Calculated properties

Formula	Symmetry	Functional	Mean Bader basin volume (Sr) [Å³]	Mean Bader basin volume (U) [Å³]	Mean Bader basin volume (Am) [Å³]	Mean Bader basin volume (O) [Å³]
Sr2UAmO6	P21/c	r2SCAN+U	17.2	15.4	17.7	15.3